Simulation summary

| Compound | Symmetry | System | Functional | Theoretical bandgap energy [eV] | lab value |
|---|---|---|---|---|---|
| reidite (ZrSiO4) | I41/a | +0.8% biaxial strain in the (001) plane | r2SCAN | 4.69 | unstrained ZrSiO4 (body-centred tetragonal, I41/amd): band gap 6.5 eV (approximate experimental value) |
| KNaS | Pnma | - | HSE06 | 2.55 | - |
| VMo2CrO6 | R3, No. 146 | - | PBEsol | 0.00 | - |
| Al5N3O3 | Pmm2, No. 25 | - | HSE06 | 5.04 | - |
| Zn3Al2S5Se | R3, No. 146 | -1% biaxial strain parallel to (0001) | r2SCAN | 2.99 | - |
| In7AlSb8 | R3m, No. 160 | - | PBE0-1/3 | 1.42 | - |
| IrNiSi4 | R-3m, No. 166 | - | WC | 0.00 | - |
| CsYSeTe | R3m, No. 160 | lattice fixed to that of CsAcSeTe | HSE06 | 2.63 | - |